DFT results

According to DFT-r2SCAN, intermetallic TaOsIr in I41/amd, no. 141 has a compression modulus of 326 GPa. At the r2SCAN+U level, the zinc iron gallium oxide Zn7FeGaO10 in R3m, no. 160 shows a compression modulus of 163 GPa. At the DFT-r2SCAN level, the hafnium cobalt phosphide HfCoP in Pnma, no. 62 shows a compression modulus of 220 GPa. According to DFT-r2SCAN, Pa2AlC2 in I4/mmm has a compression modulus of 160 GPa. According to r2SCAN+rVV10, Sn4O(PO4)2 in I-42m has a compression modulus of 28 GPa. At the DFT-PBEsol level, intermetallic ScHf4CoPd14 in P4/m, no. 83 shows a compression modulus of 197 GPa. According to r2SCAN+U+rVV10, FeO(OH)·H2O in P21/c, no. 14 has a compression modulus of 100 GPa. At the DFT-r2SCAN level, K4PbO4 in P-1 shows a compression modulus of 35 GPa. According to r2SCAN+rVV10, the iron gallium oxide FeGa3O6 in P-6m2, no. 187 has a compression modulus of 212 GPa. At the r2SCAN+rVV10 level, Sn2Pb2AuRb2Cs in Pmmn, no. 59 shows a compression modulus of 17 GPa. At the r2SCAN+rVV10 level, HfTe2Se3 in Cmcm, no. 63 shows a compression modulus of 26 GPa. At the r2SCAN+U level, the mercury scandium chromium fluoride HgSc5Cr5F30 in I-4, no. 82 shows a compression modulus of 106 GPa.